crystal & symmetry & method & result & observed \\
\hline
yttrium copper oxide (YCu$_{2}$O$_{4}$) & C2/c & Boltzmann equation in the hybrid HSE06 & share of the lattice thermal conductivity that is tunnelling between modes at 300 K by the Boltzmann equation in HSE06 2.26 %; mean width of the phonons, as a share of their frequency, at 300 K by the Boltzmann equation in HSE06 1.02 % & - \\
calcium platinum oxide (Ca$_{2}$PtO$_{4}$) & Pbca & Boltzmann equation in the hybrid HSE06 & share of the lattice thermal conductivity that is tunnelling between modes at 300 K by the Boltzmann equation in HSE06 13.00 %; ratio of the lattice thermal conductivity in HSE06 at 300 K in the best direction to that in the worst 1.4; lattice thermal conductivity in HSE06 at 300 K in the worst direction 3.54 W/(m K); mean width of the phonons, as a share of their frequency, in HSE06 at 300 K 3.4 %; mean lattice thermal conductivity at 300 K by the Boltzmann equation in HSE06 4.33 W/(m K) & - \\
GaAl3N4 & Pmn21 & Boltzmann equation in the hybrid HSE06 & share of the lattice thermal conductivity that is tunnelling between modes at 300 K by the Boltzmann equation in HSE06 0.00 %; ratio of the best direction's lattice thermal conductivity to the worst's at 300 K by the Boltzmann equation in HSE06 1.14; lattice thermal conductivity in its worst direction at 300 K by the Boltzmann equation in HSE06 110.36 W/(m K); mean width of the phonons, as a share of their frequency, at 300 K by the Boltzmann equation in HSE06 0.30 %; mean lattice thermal conductivity at 300 K by the Boltzmann equation in HSE06 119.48 W/(m K); mean lattice thermal conductivity in HSE06 at 300 K in grains of 20 nm 13.3 W/(m K) & - \\
ZnAlON & Pna2$_{1}$ & Boltzmann equation in the hybrid HSE06 & share of the lattice thermal conductivity that is tunnelling between modes at 300 K by the Boltzmann equation in HSE06 1.52 %; ratio of the best direction's lattice thermal conductivity to the worst's at 300 K by the Boltzmann equation in HSE06 1.31; lattice thermal conductivity in its worst direction at 300 K by the Boltzmann equation in HSE06 15.03 W/(m K); mean width of the phonons, as a share of their frequency, at 300 K by the Boltzmann equation in HSE06 1.32 %; mean lattice thermal conductivity at 300 K by the Boltzmann equation in HSE06 16.84 W/(m K); mean lattice thermal conductivity in HSE06 at 300 K in grains of 20 nm 3.3 W/(m K) & - \\
scheelite HfGeO$_{4}$ & - & Boltzmann equation in the hybrid HSE06 & share of the lattice thermal conductivity that is tunnelling between modes at 300 K by the Boltzmann equation in HSE06 3.01 %; ratio of the best direction's lattice thermal conductivity to the worst's at 300 K by the Boltzmann equation in HSE06 1.43; lattice thermal conductivity in its worst direction at 300 K by the Boltzmann equation in HSE06 9.59 W/(m K); mean width of the phonons, as a share of their frequency, at 300 K by the Boltzmann equation in HSE06 1.09 %; mean lattice thermal conductivity in HSE06 at 300 K 12.4 W/(m K) & - \\
GeB$_{2}$O$_{5}$ & P2$_{1}$ & Boltzmann equation in the hybrid HSE06 & share of the lattice thermal conductivity that is tunnelling between modes at 300 K by the Boltzmann equation in HSE06 2.48 %; ratio of the best direction's lattice thermal conductivity to the worst's at 300 K by the Boltzmann equation in HSE06 1.61; lattice thermal conductivity in HSE06 at 300 K in the worst direction 11.5 W/(m K); mean width of the phonons, as a share of their frequency, at 300 K by the Boltzmann equation in HSE06 0.60 %; mean lattice thermal conductivity at 300 K by the Boltzmann equation in HSE06 14.25 W/(m K) & - \\
GaAl4P5 & Imm2 & Boltzmann equation in the hybrid HSE06 & share of the lattice thermal conductivity that is tunnelling between modes at 300 K by the Boltzmann equation in HSE06 0.56 %; ratio of the best direction's lattice thermal conductivity to the worst's at 300 K by the Boltzmann equation in HSE06 1.60; lattice thermal conductivity in its worst direction at 300 K by the Boltzmann equation in HSE06 35.33 W/(m K); mean width of the phonons, as a share of their frequency, at 300 K by the Boltzmann equation in HSE06 0.36 %; mean lattice thermal conductivity at 300 K by the Boltzmann equation in HSE06 44.92 W/(m K); mean lattice thermal conductivity in HSE06 at 300 K in grains of 20 nm 6.9 W/(m K) & - \\
strontium gallium phosphide (Sr$_{3}$Ga$_{2}$P$_{4}$) & C2/c & Boltzmann equation in the hybrid HSE06 & share of the lattice thermal conductivity that is tunnelling between modes at 300 K by the Boltzmann equation in HSE06 8.10 %; ratio of the best direction's lattice thermal conductivity to the worst's at 300 K by the Boltzmann equation in HSE06 1.28; lattice thermal conductivity in its worst direction at 300 K by the Boltzmann equation in HSE06 1.90 W/(m K); mean width of the phonons, as a share of their frequency, at 300 K by the Boltzmann equation in HSE06 1.77 %; mean lattice thermal conductivity in HSE06 at 300 K 2.2 W/(m K) & - \\
PtSiS & Pbca & Boltzmann equation in the hybrid HSE06 & share of the lattice thermal conductivity that is tunnelling between modes at 300 K by the Boltzmann equation in HSE06 0.38 %; ratio of the best direction's lattice thermal conductivity to the worst's at 300 K by the Boltzmann equation in HSE06 1.53; lattice thermal conductivity in its worst direction at 300 K by the Boltzmann equation in HSE06 22.98 W/(m K); mean width of the phonons, as a share of their frequency, at 300 K by the Boltzmann equation in HSE06 0.27 %; mean lattice thermal conductivity in HSE06 at 300 K 30.5 W/(m K) & - \\
platinum titanium oxide (Pt$_{2}$TiO$_{6}$) & Pbcn & Boltzmann equation in the hybrid HSE06 & share of the lattice thermal conductivity that is tunnelling between modes at 300 K by the Boltzmann equation in HSE06 1.83 %; ratio of the best direction's lattice thermal conductivity to the worst's at 300 K by the Boltzmann equation in HSE06 2.09; lattice thermal conductivity in its worst direction at 300 K by the Boltzmann equation in HSE06 13.56 W/(m K); mean width of the phonons, as a share of their frequency, at 300 K by the Boltzmann equation in HSE06 1.04 %; mean lattice thermal conductivity in HSE06 at 300 K 21.4 W/(m K) & - \\
MgSn2O3 & Pnma & Boltzmann equation in the hybrid HSE06 & share of the lattice thermal conductivity that is tunnelling between modes at 300 K by the Boltzmann equation in HSE06 18.73 %; ratio of the best direction's lattice thermal conductivity to the worst's at 300 K by the Boltzmann equation in HSE06 2.18; lattice thermal conductivity in its worst direction at 300 K by the Boltzmann equation in HSE06 1.63 W/(m K); mean width of the phonons, as a share of their frequency, at 300 K by the Boltzmann equation in HSE06 4.58 %; mean lattice thermal conductivity in HSE06 at 300 K 2.3 W/(m K) & - \\
β-Ga$_{2}$O$_{3}$ & C2/m & Boltzmann equation in the hybrid HSE06 & share of the lattice thermal conductivity that is tunnelling between modes at 300 K by the Boltzmann equation in HSE06 2.00 %; ratio of the best direction's lattice thermal conductivity to the worst's at 300 K by the Boltzmann equation in HSE06 1.65; lattice thermal conductivity in HSE06 at 300 K in the worst direction 12.6 W/(m K); mean width of the phonons, as a share of their frequency, at 300 K by the Boltzmann equation in HSE06 1.40 %; mean lattice thermal conductivity at 300 K by the Boltzmann equation in HSE06 16.35 W/(m K) & thermal conductivity 21 W/(m K) (β) \\
BaLa$_{4}$Si$_{3}$O$_{13}$ & P2$_{1}$/m & Boltzmann equation in the hybrid HSE06 & share of the lattice thermal conductivity that is tunnelling between modes at 300 K by the Boltzmann equation in HSE06 32.83 %; ratio of the best direction's lattice thermal conductivity to the worst's at 300 K by the Boltzmann equation in HSE06 1.17; lattice thermal conductivity in its worst direction at 300 K by the Boltzmann equation in HSE06 1.37 W/(m K); mean width of the phonons, as a share of their frequency, in HSE06 at 300 K 4.6 %; mean lattice thermal conductivity at 300 K by the Boltzmann equation in HSE06 1.51 W/(m K) & - \\
ScAlTeO6 & P-31c & Boltzmann equation in the hybrid HSE06 & share of the lattice thermal conductivity that is tunnelling between modes at 300 K by the Boltzmann equation in HSE06 2.38 %; ratio of the best direction's lattice thermal conductivity to the worst's at 300 K by the Boltzmann equation in HSE06 1.38; lattice thermal conductivity in its worst direction at 300 K by the Boltzmann equation in HSE06 10.26 W/(m K); mean width of the phonons, as a share of their frequency, at 300 K by the Boltzmann equation in HSE06 0.86 %; mean lattice thermal conductivity in HSE06 at 300 K 12.9 W/(m K) & - \\
GaRbCs$_2$OS$_2$ & P2$_1$/c & Boltzmann equation in the hybrid HSE06 & share of the lattice thermal conductivity that is tunnelling between modes at 300 K by the Boltzmann equation in HSE06 39.32 %; ratio of the best direction's lattice thermal conductivity to the worst's at 300 K by the Boltzmann equation in HSE06 1.17; lattice thermal conductivity in its worst direction at 300 K by the Boltzmann equation in HSE06 0.33 W/(m K); mean width of the phonons, as a share of their frequency, at 300 K by the Boltzmann equation in HSE06 6.55 %; mean lattice thermal conductivity in HSE06 at 300 K 0.36 W/(m K) & - \\
LaSeS & P2$_{1}$/c & Boltzmann equation in the hybrid HSE06 & share of the lattice thermal conductivity that is tunnelling between modes at 300 K by the Boltzmann equation in HSE06 7.65 %; mean width of the phonons, as a share of their frequency, at 300 K by the Boltzmann equation in HSE06 1.97 % & - \\
copper niobium oxide (Cu$_{3}$Nb$_{2}$O$_{8}$) & P$\bar{1}$ & Boltzmann equation in the hybrid HSE06 & share of the lattice thermal conductivity that is tunnelling between modes at 300 K by the Boltzmann equation in HSE06 7.23 %; mean width of the phonons, as a share of their frequency, at 300 K by the Boltzmann equation in HSE06 2.38 % & - \\
cesium potassium hafnium oxide (Cs$_{3}$KHf$_{2}$O$_{6}$) & P2$_{1}$/m & Boltzmann equation in the hybrid HSE06 & share of the lattice thermal conductivity that is tunnelling between modes at 300 K by the Boltzmann equation in HSE06 35.00 %; ratio of the best direction's lattice thermal conductivity to the worst's at 300 K by the Boltzmann equation in HSE06 3.46; lattice thermal conductivity in its worst direction at 300 K by the Boltzmann equation in HSE06 0.42 W/(m K); mean width of the phonons, as a share of their frequency, at 300 K by the Boltzmann equation in HSE06 7.20 %; mean lattice thermal conductivity in HSE06 at 300 K 0.79 W/(m K) & - \\
La2O2(O2) & C2/m & Boltzmann equation in the hybrid HSE06 & share of the lattice thermal conductivity that is tunnelling between modes at 300 K by the Boltzmann equation in HSE06 2.42 %; ratio of the best direction's lattice thermal conductivity to the worst's at 300 K by the Boltzmann equation in HSE06 1.55; lattice thermal conductivity in its worst direction at 300 K by the Boltzmann equation in HSE06 5.94 W/(m K); mean width of the phonons, as a share of their frequency, at 300 K by the Boltzmann equation in HSE06 2.16 %; mean lattice thermal conductivity in HSE06 at 300 K 7.9 W/(m K) & - \\
ZrSnO4 & Cmmm & Boltzmann equation in the hybrid HSE06 & share of the lattice thermal conductivity that is tunnelling between modes at 300 K by the Boltzmann equation in HSE06 0.99 %; ratio of the best direction's lattice thermal conductivity to the worst's at 300 K by the Boltzmann equation in HSE06 1.62; lattice thermal conductivity in HSE06 at 300 K in the worst direction 24.8 W/(m K); mean width of the phonons, as a share of their frequency, at 300 K by the Boltzmann equation in HSE06 1.26 %; mean lattice thermal conductivity at 300 K by the Boltzmann equation in HSE06 30.45 W/(m K) & - \\
calcium tin oxide (Ca$_{2}$Sn$_{3}$O$_{8}$) & C2/m & Boltzmann equation in the hybrid HSE06 & share of the lattice thermal conductivity that is tunnelling between modes at 300 K by the Boltzmann equation in HSE06 4.44 %; ratio of the best direction's lattice thermal conductivity to the worst's at 300 K by the Boltzmann equation in HSE06 5.01; lattice thermal conductivity in its worst direction at 300 K by the Boltzmann equation in HSE06 3.27 W/(m K); mean width of the phonons, as a share of their frequency, at 300 K by the Boltzmann equation in HSE06 1.62 %; mean lattice thermal conductivity in HSE06 at 300 K 8.6 W/(m K) & - \\
zinc chromium nitride (Zn$_{3}$CrN$_{4}$) & Pmn2$_{1}$ & Boltzmann equation in the hybrid HSE06 & share of the lattice thermal conductivity that is tunnelling between modes at 300 K by the Boltzmann equation in HSE06 0.97 %; ratio of the best direction's lattice thermal conductivity to the worst's at 300 K by the Boltzmann equation in HSE06 1.13; lattice thermal conductivity in its worst direction at 300 K by the Boltzmann equation in HSE06 25.16 W/(m K); mean width of the phonons, as a share of their frequency, at 300 K by the Boltzmann equation in HSE06 1.91 %; mean lattice thermal conductivity in HSE06 at 300 K 26.6 W/(m K) & - \\
lanthanum yttrium oxide (LaY$_{7}$O$_{12}$) & C2/c & Boltzmann equation in the hybrid HSE06 & share of the lattice thermal conductivity that is tunnelling between modes at 300 K by the Boltzmann equation in HSE06 8.00 %; ratio of the best direction's lattice thermal conductivity to the worst's at 300 K by the Boltzmann equation in HSE06 1.01; lattice thermal conductivity in its worst direction at 300 K by the Boltzmann equation in HSE06 7.84 W/(m K); mean width of the phonons, as a share of their frequency, at 300 K by the Boltzmann equation in HSE06 1.60 %; mean lattice thermal conductivity at 300 K by the Boltzmann equation in HSE06 7.87 W/(m K); mean lattice thermal conductivity in HSE06 at 300 K in grains of 20 nm 2.6 W/(m K) & - \\
calcium tantalum oxide (CaTa$_{4}$O$_{11}$) & P6$_{3}$22 & Boltzmann equation in the hybrid HSE06 & share of the lattice thermal conductivity that is tunnelling between modes at 300 K by the Boltzmann equation in HSE06 29.17 %; ratio of the lattice thermal conductivity in HSE06 at 300 K in the best direction to that in the worst 1.7; lattice thermal conductivity in HSE06 at 300 K in the worst direction 1.84 W/(m K); mean width of the phonons, as a share of their frequency, in HSE06 at 300 K 4.0 %; mean lattice thermal conductivity at 300 K by the Boltzmann equation in HSE06 2.30 W/(m K) & - \\
barium magnesium oxide (BaMgO$_{2}$) & P3$_{1}$21 & Boltzmann equation in the hybrid HSE06 & share of the lattice thermal conductivity that is tunnelling between modes at 300 K by the Boltzmann equation in HSE06 10.64 %; ratio of the lattice thermal conductivity in HSE06 at 300 K in the best direction to that in the worst 1; lattice thermal conductivity in HSE06 at 300 K in the worst direction 3.91 W/(m K); mean width of the phonons, as a share of their frequency, in HSE06 at 300 K 2.6 %; mean lattice thermal conductivity at 300 K by the Boltzmann equation in HSE06 3.95 W/(m K) & - \\
potassium sodium lithium arsenide (KNaLiAs) & P6$_{3}$mc & Boltzmann equation in the hybrid HSE06 & share of the lattice thermal conductivity that is tunnelling between modes at 300 K by the Boltzmann equation in HSE06 5.78 %; ratio of the best direction's lattice thermal conductivity to the worst's at 300 K by the Boltzmann equation in HSE06 2.21; lattice thermal conductivity in its worst direction at 300 K by the Boltzmann equation in HSE06 0.90 W/(m K); mean width of the phonons, as a share of their frequency, at 300 K by the Boltzmann equation in HSE06 3.12 %; mean lattice thermal conductivity in HSE06 at 300 K 1.63 W/(m K) & - \\
lanthanum titanium oxide (La$_{2}$TiO$_{5}$) & Pnma & Boltzmann equation in the hybrid HSE06 & share of the lattice thermal conductivity that is tunnelling between modes at 300 K by the Boltzmann equation in HSE06 18.06 %; ratio of the best direction's lattice thermal conductivity to the worst's at 300 K by the Boltzmann equation in HSE06 2.64; lattice thermal conductivity in HSE06 at 300 K in the worst direction 2.00 W/(m K); mean width of the phonons, as a share of their frequency, at 300 K by the Boltzmann equation in HSE06 4.05 %; mean lattice thermal conductivity at 300 K by the Boltzmann equation in HSE06 3.18 W/(m K) & - \\
yttrium scandium oxide (Y$_{3}$ScO$_{6}$) & R$\bar{3}$ & Boltzmann equation in the hybrid HSE06 & share of the lattice thermal conductivity that is tunnelling between modes at 300 K by the Boltzmann equation in HSE06 4.13 %; ratio of the best direction's lattice thermal conductivity to the worst's at 300 K by the Boltzmann equation in HSE06 1.10; lattice thermal conductivity in its worst direction at 300 K by the Boltzmann equation in HSE06 11.40 W/(m K); mean width of the phonons, as a share of their frequency, in HSE06 at 300 K 1.5 %; mean lattice thermal conductivity at 300 K by the Boltzmann equation in HSE06 12.20 W/(m K) & - \\
copper scandium oxide (Cu$_{3}$ScO$_{6}$) & Cmmm & Boltzmann equation in the hybrid HSE06 & share of the lattice thermal conductivity that is tunnelling between modes at 300 K by the Boltzmann equation in HSE06 4.46 %; mean width of the phonons, as a share of their frequency, at 300 K by the Boltzmann equation in HSE06 5.47 % & - \\
lead niobium oxide (PbNb$_{2}$O$_{6}$) & C2/c & Boltzmann equation in the hybrid HSE06 & share of the lattice thermal conductivity that is tunnelling between modes at 300 K by the Boltzmann equation in HSE06 17.10 %; ratio of the best direction's lattice thermal conductivity to the worst's at 300 K by the Boltzmann equation in HSE06 1.79; lattice thermal conductivity in its worst direction at 300 K by the Boltzmann equation in HSE06 1.98 W/(m K); mean width of the phonons, as a share of their frequency, in HSE06 at 300 K 2.9 %; mean lattice thermal conductivity at 300 K by the Boltzmann equation in HSE06 2.76 W/(m K) & - \\
Ta2O5 & Pmmn & Boltzmann equation in the hybrid HSE06 & share of the lattice thermal conductivity that is tunnelling between modes at 300 K by the Boltzmann equation in HSE06 4.00 %; ratio of the best direction's lattice thermal conductivity to the worst's at 300 K by the Boltzmann equation in HSE06 3.15; lattice thermal conductivity in HSE06 at 300 K in the worst direction 6.00 W/(m K); mean width of the phonons, as a share of their frequency, at 300 K by the Boltzmann equation in HSE06 2.30 %; mean lattice thermal conductivity at 300 K by the Boltzmann equation in HSE06 12.15 W/(m K) & Ta2O5 (phase not stated): thermal conductivity 0.2 W/(m K) (thin film coating, photothermal displacement) \\
Ba3Fe3NbSi2O14 & P321 & Boltzmann equation in the hybrid HSE06 & share of the lattice thermal conductivity that is tunnelling between modes at 300 K by the Boltzmann equation in HSE06 21.42 %; mean width of the phonons, as a share of their frequency, at 300 K by the Boltzmann equation in HSE06 3.00 % & - \\